Computed values

Compound & Space group & Theory & Remark & Formation energy [eV atom⁻¹] \\
\hline
Co$_{5}$CuPt$_{2}$ & Cmmm & PET-OMat-S (machine-learned potential) & - & -0.02 \\
BaGd$_{2}$Se$_{3}$ & P$\bar{3}$m1 & DFT (r2SCAN) & not the ground state & -2.11 \\